Calculated properties

Calculations on the monocation [Y(OH)2(H2O)5]⁺ in water solution (capped octahedral, singlet) with ωB97M-V/SMD//B3LYP-D4 with no outer waters yield an IAO-derived charge on the yttrium atom of 1.41 e, an average net charge per water ligand from IAO population analysis of 0.16 e, an average IAO charge per hydroxide ligand of -0.60 e and a most positive H atomic charge (IAO) of 0.432 e.
Calculations on the monocation [YCl(OH)(H2O)6]⁺ in water solution (triangular dodecahedron, spin multiplicity 1) with ωB97M-V/SMD//B3LYP-D4 with no outer waters yield an IAO-derived charge on the yttrium atom of 1.31 e, a q_IAO(Cl ligand) of -0.65 e, an average net charge per water ligand from IAO population analysis of 0.15 e, a hydroxide ligand IAO charge of -0.59 e and a most positive H atomic charge (IAO) of 0.432 e.